Simulation summary

hydroxylated wurtzite ZnO(0001), with 5.6 bridging OH per nm², surface Zn atom (bonded to 4 O; 1.2 Å below the adsorbate-free surface's top heavy atom; one of 2 alike) beside intact adsorbed ClF3, coverage 0.92 per nm² by PBEsol ΔSCF on r²SCAN+rVV10 geometries (remark: its lab check passed, but had no case like this; the slab has an unscreened polarization field; partly dissociated, with a bond stretched by over 18%; the slab's own field lowers the top's lines by roughly 0.2 eV against the substrate's; at best metastable, as a reacted form is lower; a bond of the surface opens) -> ΔBE(Zn 2p3/2) vs. the substrate peak 0.53 eV